Calculations on Zn2SiSe4 (I-42m) with r2SCAN meta-GGA yield a net magnetic moment μ of 0.0 μB per atom.
With DFT (PBEsol), we obtain for a (021)-oriented TbDy2Pd surface (Pnma) an E_vac − E_F of 3.3 eV.
With r2SCAN+rVV10, we obtain for Cs2Hg3Se4 (Ibam) a density of 6.81 g/cc, a formation energy ΔE_cp relative to the most competing phases of -36 meV/atom and an E_coh of 2.38 eV/atom. In experiments on it, the density is 6.83 g/cm³ (orthorhombic, X-ray density).
With the study of a defect (r2SCAN, against HSE06's band edges), we obtain for Ru on Ge's site in BeGeAsP (Cc) a ΔE_f of the defect at midgap under optimal growth conditions for its formation of 1.80 eV.
Calculations on LiNd(SO4)2 (P-1) with r2SCAN meta-GGA yield a density of 3.81 g/cc and a formation energy ΔE_cp relative to the most competing phases of 14 meV/atom. Measurements on LiNd(SO4)2 (β) find a density of 3.41 g/cm³ (powder, 298 K, X-ray density, X-ray diffraction).
With r2SCAN meta-GGA, we obtain for a (100)-oriented Mg7Au2In surface (I4/mmm) an E_vac − E_F of 3.9 eV.
With HSE06 hybrid DFT, we obtain for KGaTe2 (I-42d) a calculated direct gap E_g^dir of 2.12 eV and a calculated fundamental gap including spin–orbit effects of 1.98 eV.
Calculations on CaAl12 (I4/mmm) with r2SCAN meta-GGA yield a B_0 of 78 GPa.